Task: estimate the RPBE ΔSCF on r²SCAN+rVV10 geometries result for a surface Ru atom (bonded to O and 9 Ru, and to O of the adsorbate; 1.1 Å below the adsorbate-free surface's top heavy atom; one of 2 alike) beside intact adsorbed HCHO on (0001) face of ruthenium with 25% of its hcp hollows filled by oxygen in a 2×2 superstructure (coverage 0.99 per nm²).
Answer: core-level Ru 3d5/2 binding energy (from the Fermi level, calibrated to one measured line) 280.27 eV and core-level Ru 3d5/2 binding-energy shift (relative to the substrate's own line) 0.27 eV